DFT results

Formula, Space group, Case, Method, Remark, Result
Sn9Si2C, P3m1, "-2.4% uniaxial strain along [1-100], other dimensions held", MS-B86bl, -, electronic DOS in a window of about ±0.4 eV centered on the Fermi energy 0.204 states/eV per atom
NiPtCo4Fe4, "Amm2, #38", -, PBEsol, -, net magnetic moment μ 1.73 μB/atom
PtVSe2Te2, "Cm, #8", up-up-down spin configuration, HISS, -, net magnetic moment μ 0.05 μB/atom
GeS2, "P4_2/nmc, #137", at 4 GPa, PBEsol+D3(BJ), doubtful, hole effective mass (harmonic mean over directions) 0.975 mₑ